First-principles data

Q: What does rev-vdW-DF2 give for the AlAu2 (110) surface [Fm-3m] (4.2 Å thick)?
A: The E_vac − E_F is 4.99 eV.

Task: estimate the r²SCAN+SOC result for the (110) surface of HfTiAg2 [P4mm] (9.4 Å film).
Answer: E_vac − E_F 4.32 eV

Task: estimate the TM result for the Pt5Rh4Zn (110) surface [P4/mmm] (3.9 Å thick).
Answer: E_vac − E_F 5.45 eV

Task: estimate the PBEsol+SOC result for a two-dimensional structure of FeNiSe4 [C2/m] (2-layer stack).
Answer: E_vac − E_F 5.14 eV

Q: What does GAM give for the Co4NiPt4 (110) surface [I4/mmm] (11.2 Å thick)?
A: The E_vac − E_F is 4.81 eV.

Q: What does DFT (PBEsol) give for the (10-10) surface of Mn2Ga2Sn [P-3m1] (3.8 Å film)?
A: The E_vac − E_F is 4.26 eV.

Q: What does BLYP give for the (110) surface of Pt3Ag5 [P4/mmm] (4.0 Å film)?
A: The E_vac − E_F is 4.53 eV.

Task: estimate the HSE06 hybrid DFT result for the FeScSi (100) surface [P4/nmm] (5.8 Å thick).
Answer: E_vac − E_F 4.00 eV

Task: estimate the DFT (PBEsol) result for the (10-10) facet of kotulskite (PdTe) (14.4 Å thick).
Answer: E_vac − E_F 4.81 eV

Task: estimate the DFT (PBEsol) result for a (010)-cut slab of Ag3Pt (~8 Å thick ({110} of the parent cubic lattice)).
Answer: E_vac − E_F 4.62 eV

Task: estimate the DFT (PBEsol) result for the AlCaGaZn2 (100) surface [I-4m2] (6.1 Å thick).
Answer: E_vac − E_F 3.85 eV

Q: What does r²SCAN+SOC give for the In3PdRu2Sc3 (10-10) surface [P-62m] (13.2 Å thick)?
A: The E_vac − E_F is 3.82 eV.

Task: estimate the HSE06 hybrid DFT result for the Ag2Te3 (010) surface [Immm] (4.3 Å thick) (remark: doubtful).
Answer: E_vac − E_F 4.14 eV

Task: estimate the r²SCAN+D3(BJ) result for the (10-10) surface of Sc2ZrO [P63/mmc] (10.9 Å film).
Answer: E_vac − E_F 2.95 eV

Q: What does HSE06 hybrid DFT give for the (110) surface of Hf5RuRh4 [P4/mmm] (7.0 Å film)?
A: The E_vac − E_F is 4.20 eV.

Task: estimate the HSE12 result for the MnPZr (010) surface [Pnma] (5.4 Å thick) (remark: doubtful).
Answer: E_vac − E_F 3.82 eV